DFT results

SiO2 on Si(001), Si dangling bond (backed by three Si, a model of the Pb1 centre) with added NH2 near the interface, 0.7 Å into the Si from interface 2 by HSE (remark: one site in one model; the site was built around H, so may be tight; a lower structure may be missing; not checked against measurements) → energy released on binding a free NH2 radical (positive if bound), charge 0 throughout 3.69 eV, binding energy (positive if bound) relative to a free NH2 radical (Fermi level at the VBM of Si) 3.69 eV, binding energy (positive if bound) relative to a free NH2 radical (Fermi level at mid-gap of Si) 3.69 eV, binding energy (positive if bound) relative to a free NH2 radical (Fermi level at the CBM of Si) 3.51 eV